Simulation summary

At the r²SCAN level, Sr2AgScO4 (P21/c) shows an E_f of -2.70 eV atom⁻¹.
At the r2SCAN+U+rVV10 level, Ba2V3O9 (P21) shows an E_f of -2.84 eV atom⁻¹.